Simulation summary

crystal & case & theory & Ge-N Wiberg bond order (bond to the leaving group) & intrinsic atomic orbital charge on the central Ge [e] & intrinsic atomic orbital charge on the leaving N [e] \\
\hline
the third intermediate in the aqueous cleavage of the Ge-N bond of GeF3-NH2 (a cluster model of the oxidised surface of a nitride of Ge) by OH⁻ & 3 further explicit waters, etchant at 1 mol/L, associative path; at this point: adduct & ωB97M-V/SMD//B3LYP-D4 & 0.44 & 1.78 & -0.75 \\
third intermediate in the aqueous cleavage of the Ge-N bond of GeF3-NHGe(OH)3 (a cluster model of the oxidised surface of a nitride of Ge) by H3PO4 & 3 further explicit waters, etchant at 1 mol/L, associative path; at this point: adduct & ωB97M-V/SMD//B3LYP-D4 & 0.49 & 1.81 & -0.88 \\